formula	symmetry	case	functional	remark	Hf 4f BE shift vs. pristine crystal [eV]
tetragonal HfSiO4	I41/amd	vacancy-H pair (V_Hf–H_i), charge -1, atom: Hf with 7 O at 1.97 to 2.22 Å, 3.6 Å from the defect	PBEsol ΔSCF on r2SCAN geometries	such values missed their lab check, which had only other elements; the frozen core may make Hf's shifts 10 to 20% too large	-0.47